Calculated properties

Within r2SCAN molecular dynamics, the recoil ejection of Zr from the surface of bare monoclinic ZrO₂(001) in a rearranged form (kick along the outward normal to the Zr atom, which has 5 Zr-O bonds to the surface and lies 0.92 Å below the highest atom, 1.07 nm² cell at 0 K, one trajectory after a recoil of 12.57 eV, the departing fragment being the kicked atoms with any ligands that hung on them, less any that have broken away) (remark: may be off, as the trajectory didn't conserve energy well) is found to have a fragment rise at 110.25 fs of 3.51 Å, a fragment rise at 140.15 fs of 4.05 Å, a fragment rise at 174.64 fs of 4.51 Å and a fragment rise at 220.82 fs of 5.02 Å. A Ga atom (bonded to 4 O at 1.84 to 1.86 Å) (the lower in coupling of 2 such) in amorphous Ga₂O₃ (undefected host, quenched structure no. 7) was studied in HSE06 on r2SCAN geometries (remark: such values missed their lab check; a learned potential made the glass), where its C_Q(⁷¹Ga) equals 11.1 MHz. Within r2SCAN-D4//ωB97X-D3(BJ), the homogeneous gas reaction in which TiBr₄ and TiCl₄ swap ligands to yield TiBr₃Cl and TiBrCl₃ (remark: not checked against measurements) is found to have a ΔH of reaction at 298 K of -0.1 kJ/mol. SiCl3CH3 adsorbed on Co(0001) was studied in rev-vdW-DF2 (remark: this method missed its lab check), where its adsorption energy ΔE_ads (exothermic negative) equals -0.47 eV and its ΔEf [CH₄(g)/SiH₄(g)/HCl(g)/H₂(g) reference] equals -2.85 eV. Within harmonic transition-state theory on optB88-vdW//rev-vdW-DF2, the reaction Ta(NH3)Cp(CO)4* → Ta(NH3)Cp(CO)3* + CO* on N-terminated ε-TaN(10-11) (remark: the same calculation in rev-vdW-DF2 missed its lab check on barriers) is found to have a log10 of the forward rate coefficient in s⁻¹ at 200 °C of 11.2, a log10 of the forward rate coefficient in s⁻¹ at 300 °C of 11.5, a log10 of the forward rate coefficient in s⁻¹ at 400 °C of 11.6 and a log10 of the reverse rate constant in s⁻¹ at 300 °C, per site at unit coverages of 0.0. A C substitutional on N adjacent to a Be substitutional on Al in wurtzite aluminum nitride (P6₃mc) (charge -1, spin 1/2, about C3v symmetry, nucleus: Al with 3 N at 1.89 to 1.93 Å and 1 C at 1.90 Å, 1.9 Å from the atom with the most spin, mean of 3 alike) was studied in PBEsol on HSE06 geometries, where its aluminum-27 nuclear quadrupole coupling eQV_zz/h equals -8.66 MHz and its Voronoi atomic spin population ρ equals 0.013 electrons. Within RPBE on r2SCAN geometries, a Zr substitutional on W in tungsten mononitride (Pm3̄m) (chemical potentials bounded by the elemental phases or spontaneous vacancy formation, competing compounds not considered) (remark: not checked against measurements) is found to have a solution energy of Zr under W-rich conditions, relative to bulk Zr of -0.80 eV and a solution energy of Zr under N-rich conditions, relative to bulk Zr of -1.28 eV. The reaction O-H* + WF6 → O-WF5* + HF (first ligand exchange) on hydroxylated hexagonal La₂O₃(0001) with a surface OH concentration of 10.0 × 10¹⁴ cm⁻² (1.20 nm² surface cell) was studied in r2SCAN+rVV10 (remark: other bonds change too), where its TS distance between the H and F atoms that become bonded equals 1.18 Å, its TS distance between the W and O atoms that become bonded equals 1.94 Å, its d(O–H) at the TS (bond cleaved) equals 1.16 Å, its d(W–F) at the TS (bond cleaved) equals 2.34 Å and its lower bound on the size of the imaginary frequency along the reaction coordinate at the TS equals 542 1/cm. Within r2SCAN+rVV10, an antiparallel bilayer of MgCl2 on PtSe2 with its upper layer shifted 1/6 of the cell's long diagonal from AbC CbA stacking (sites lettered from the bottom, anions in capitals, strained to a common lattice, AbC AcB is at 1/3) (remark: not checked against measurements) is found to have a total energy minus that of the AbC AcB-stacked structure of 33.58 meV per unit cell, an interlayer spacing d (between the facing atomic planes) of 3.569 Å and a dipole potential step (upper vacuum relative to lower vacuum) of 109.9 mV. Na migration by the vacancy mechanism in Nb2N (P-31m) (on Nb's site, paired with a vacancy of Nb) was studied in r²SCAN (remark: this method missed its lab check), where its activation energy of diffusion at a fixed vacancy concentration equals 3.25 eV. An O atom (bonded to 2 Ga and 1 Zn; 3.18 Å from the defect) at an O vacancy (charge +2; the missing O was bonded to 3 Ga; nearest metals Ga at 1.8 Å, Ga at 1.8 Å, Ga at 2.3 Å, Zn at 3.3 Å and Zn at 3.4 Å) in amorphous ternary oxide containing gallium and zinc in a mole ratio of 1 to 1 was studied in HSE06 on r2SCAN geometries (remark: such values missed their lab check; a learned potential made the glass; includes a lasting rearrangement of the glass), where its C_Q(¹⁷O) equals 5.44 MHz. Within harmonic transition-state theory on RPBE//rev-vdW-DF2, CO* → C* + O* on Ir(100) is found to have a log10 of the forward rate coefficient in s⁻¹ at 200 °C of -14.2, a log10 of the forward rate coefficient in s⁻¹ at 300 °C of -9.7, a log10 of the forward rate coefficient in s⁻¹ at 400 °C of -6.5, a log10 of the reverse rate constant in s⁻¹ at 300 °C, per site at unit coverages of 0.1 and a log10 of the reactive sticking probability at 300 °C of -9.4.